Computed values

When MoCl5 adsorbed at the bare (101) facet of anatase-phase TiO2 (adsorbed as the whole molecule, 0.86 per square nanometre) is calculated with r2SCAN+rVV10 (remark: not checked against measurements), the adsorption energy (negative if bound) is -2.10 eV.